Calculations on an ordered monolayer of the phosphonic acid C6H6F9O3P (R-PO(OH)2 → RPO3H* + ½ H2, R = 1H,1H,2H,2H-perfluorohexyl) on bare Mo(110) substrate with r2SCAN+rVV10 on rev-vdW-DF2 geometries (remark: this kind of calculation missed its lab check) yield a grafting density σ with minimum energy per molecule (σ = 2.38, 2.86 or 3.58) of 2.38 molecules/nm².
Calculations on Pt on Si's site in α-quartz SiO2 in P3221 (net spin 2 μB at charge 0 and 1 μB at charge -1) with DD-r2SCAN (remark: such values missed their lab check) yield an E(q = 0, Req of q = -1) − E(q = 0, Req of q = 0) of 1.09 eV, a Huang–Rhys factor S for relaxation in charge state 0 from the geometry of charge state -1 of 38, an effective vibrational energy ħΩ of the charge 0 state along the 0/-1 configuration coordinate of 22 meV, an E(q = -1, Req of q = 0) − E(q = -1, Req of q = -1) of 1.12 eV, a Huang–Rhys factor S for relaxation in charge state -1 from the geometry of charge state 0 of 34 and an effective vibrational energy ħΩ of the charge -1 state along the 0/-1 configuration coordinate of 25 meV.
With harmonic transition-state theory on r2SCAN+rVV10//rev-vdW-DF2, we obtain for the reaction Co(acac)2* → Co(CH3C(O)CHC(CH2)O)(acac)* + H* on Al/Co-terminated CoAl(110) (acac: acetylacetonate) (remark: the same calculation in rev-vdW-DF2 missed its lab check on barriers; may be bound too weakly, as this method favours another spin; the slab's lower magnetic state isn't used) a log10 of the reactive sticking probability at 300 °C of 0.0.
With LAK on r2SCAN geometries, we obtain for an O atom (bonded to 1 In, 2 Ga and 1 Zn at 1.89 to 2.35 Å) in low-density amorphous InGaZnO4 (5.24 g/cm³) (quenched structure 5, no defects) (remark: such values missed their lab check; a learned potential made the glass) a NQCC C_Q for ¹⁷O of -2.46 MHz.
With r2SCAN+rVV10, we obtain for (cyclopentadienyl)tris(dimethylamido)hafnium adsorbed on a full inhibitor layer of 1,2,4-triazole (bound by triazole → C2H3N3*; 3.8 per nm²) on bare Ru(0001) (1.57 nm² cell) a shortest C–H distance between the molecule and an inhibitor (C in the molecule, H in the inhibitor) of 2.35 angstrom, an elevation of the precursor's Hf above the highest non-hydrogen atom of the undisturbed layer of 3.6 angstrom and a Bader charge of the adsorbate of 0.00 e.
Calculations on the aqueous cleavage of the Ge-Si bond of Ge(GeH3)(SiH3)(OH)-SiH3 (a cluster model of SiGe) by HF (3 further explicit waters, etchant at 1 mol/L, an alternative to the lowest path found, direct path with no adduct) with r2SCAN-D4/SMD//B3LYP-D4 (remark: this method missed its lab check; ωB97M-V's barriers for Ge and SiGe are far above those from measured etch rates) yield an overall free-energy barrier ΔG‡ (25 °C, largest climb from the reactants or any earlier minimum) of 153.6 kJ mol⁻¹.
With harmonic transition-state theory on RPBE//rev-vdW-DF2, we obtain for the reaction Ti(CH3CH(CH3)O)(CH3C(CH3)O)* → Ti(CH3CH(CH3)O)* + CH3C(CH3)O* on N/Ti-terminated TiN(100) a log10 of the forward rate coefficient in s⁻¹ at 200 °C of -4.9, a log10 of the forward rate coefficient in s⁻¹ at 300 °C of -1.6, a log10 of the forward rate coefficient in s⁻¹ at 400 °C of 0.7 and a base-10 logarithm of the per-site reverse rate constant in s⁻¹ at 300 °C and unit coverages of 13.1.
With r2SCAN-D4//ωB97X-D3(BJ), we obtain for the ScCl2⁺ + Br + 2e⁻ channel in electron ionization of gaseous ScCl2Br (remark: not checked against measurements) a thermodynamic threshold energy at 0 K of 11.58 eV.
Calculations on BH2Cl(a) → BHCl(a) + H(a) on the Co(0001) facet with harmonic transition-state theory on r2SCAN+rVV10//rev-vdW-DF2 (remark: the same calculation in rev-vdW-DF2 missed its lab check on barriers) yield a log10 of the forward rate coefficient in s⁻¹ at 200 °C of 10.9, a log10 of the forward rate coefficient in s⁻¹ at 300 °C of 11.5, a log10 of the forward rate coefficient in s⁻¹ at 400 °C of 11.8, a base-10 logarithm of the per-site reverse rate constant in s⁻¹ at 300 °C and unit coverages of 11.0 and a log10 of the reactive sticking probability at 300 °C of 0.0.
With dielectric-dependent range-separated hybrid r2SCAN, we obtain for molybdenum vacancy in free-standing single-layer 2H-MoTe2 (remark: such values missed their lab check) an E(+/0) - E_VBM of 0.54 eV, an E_CBM - E(+/0) of 1.37 eV, a Fermi-level position of the +1/0 charge-state transition, with the vacuum level as zero of -4.86 eV, an E(0/−) - E_VBM of 1.03 eV, an E_CBM - E(0/−) of 0.87 eV and a Fermi-level position of the 0/-1 charge-state transition, with the vacuum level as zero of -4.37 eV.
Calculations on an O vacancy near the a-Al2O3/c-In2O3(001) (bixbyite) interface (2.4 Å into the bixbyite In2O3 from interface 1, total charge +2, reaction: H in the O vacancy + H on a nearby anion → the vacancy + H2) with HISS + transition-state theory with a kT/h prefactor (remark: one path at one site in one model; the reactants have a lower arrangement; not checked against measurements) yield a log₁₀ of the forward reaction rate (s⁻¹) including zero-point energy at 125 °C of 3.6 and a log₁₀ of the forward reaction rate (s⁻¹) including zero-point energy at 400 °C of 7.7.
Calculations on the gas-phase reaction [Sc(nPr)3]2 → 2 Sc(nPr)3 with a collision-limit estimate on PBE0-D3(BJ) (remark: not checked against measurements) yield a log10 of an upper bound on the high-pressure rate constant in s⁻¹ at 200 °C of -2.5, a log10 of an upper bound on the high-pressure rate constant in s⁻¹ at 300 °C of 1.3 and a log10 of an upper bound on the high-pressure rate constant in s⁻¹ at 400 °C of 4.0.